r2SCAN run on PrNi2As2 [P4/nmm] finished: Bader volume averaged over Pr sites = 19.2 Å3, Bader volume averaged over Ni sites = 13.1 Å3, Bader volume averaged over As sites = 19.1 Å3
r2SCAN run on Y3CeNa4S8 [R-3m, No. 166] finished: Bader volume averaged over Na sites = 9.5 Å3, Bader volume averaged over Ce sites = 19.8 Å3, Bader volume averaged over Y sites = 14.5 Å3, Bader volume averaged over S sites = 33.8 Å3
r2SCAN run on Pr2Pd2O5 [P42/m] finished: Bader volume averaged over Pr sites = 16.4 Å3, Bader volume averaged over Pd sites = 16.0 Å3, Bader volume averaged over O sites = 11.9 Å3
r2SCAN run on W3Nb2Ta [P4/mmm, No. 123] finished: Bader volume averaged over Ta sites = 14.8 Å3, Bader volume averaged over Nb sites = 14.3 Å3, Bader volume averaged over W sites = 19.2 Å3
r2SCAN run on In6YCa5 [Immm, No. 71] finished: Bader volume averaged over Ca sites = 15.4 Å3, Bader volume averaged over Y sites = 19.1 Å3, Bader volume averaged over In sites = 39.8 Å3
r2SCAN run on SrCd2Ga2 [I4/mmm] finished: Bader volume averaged over Sr sites = 20.4 Å3, Bader volume averaged over Cd sites = 24.3 Å3, Bader volume averaged over Ga sites = 24.0 Å3
r2SCAN run on Al2Mg3Sr [C2/m, No. 12] finished: Bader volume averaged over Sr sites = 22.5 Å3, Bader volume averaged over Mg sites = 10.2 Å3, Bader volume averaged over Al sites = 50.2 Å3
r2SCAN run on RuTlTeO6 [P312, No. 149] finished: Bader volume averaged over Tl sites = 31.0 Å3, Bader volume averaged over Ru sites = 10.2 Å3, Bader volume averaged over Te sites = 9.0 Å3, Bader volume averaged over O sites = 15.2 Å3